Q: What does HSE06 give for Rb2SrCr2O8 in R-3m, no. 166?
A: The electronic permittivity is 2.96, the refractive index is 1.72, the birefringence is 0.059, the reflectance below the gap is 0.070 and the electronic polarisability is 19.6 Å³ per formula unit.

Task: estimate the r2SCAN+SOC result for negative charge carriers (e⁻) in SrZn2O3 in Immm, no. 71.
Answer: Seebeck coefficient at 900 K (doping 1e+18 per cm³) -486 μV/K, Seebeck coefficient at 900 K (doping 1e+19 per cm³) -291 μV/K and Seebeck coefficient at 900 K (doping 1e+20 per cm³) -121 μV/K

Q: What does r2SCAN give for GdMoO5 in P21/c, no. 14?
A: The net moment is 0.00 μB per atom.

Task: estimate the r2SCAN result for Ag2ZrTeO6 in R-3, no. 148.
Answer: theoretical least direct gap 2.42 eV and theoretical band gap with spin-orbit coupling 2.24 eV

Q: What does r2SCAN+U give for Fe3(BO3)2 in Pnnm, no. 58 (absolute temperature 600 K)?
A: The frequency below which heat is carried (50%) is 79 cm-1 and the frequency below which heat is carried (90%) is 328 cm-1.

Q: What does PBEsol give for bcc Fe?
A: The current weighted mean free path at 300 K is 11 nm and the currents spin polarisation towards the majority is 21 %.

Q: What does r2SCAN give for Sr3Ta2O8 in C2/c, no. 15 (absolute temperature 300 K)?
A: The lattice thermal conductivity (a) is 4.1 W/(m K), the lattice thermal conductivity (b) is 3.6 W/(m K) and the lattice thermal conductivity (c) is 4.5 W/(m K).

Task: estimate the r2SCAN+SOC result for holes in Cs2UO4 in I4/mmm, no. 139.
Answer: Seebeck coefficient at 300 K (doping 1e+18 per cm³) 544 μV/K, Seebeck coefficient at 300 K (doping 1e+19 per cm³) 347 μV/K, Seebeck coefficient at 300 K (doping 1e+20 per cm³) 165 μV/K and Seebeck coefficient at 300 K (doping 1e+21 per cm³) 57 μV/K